HSE06 predicts that Mg$_{2}$NiAu in #225 (remark: doubtful: it includes the strain energy of another functional's geometry) has a ΔH$_{f}$ of -0.4 eV per atom.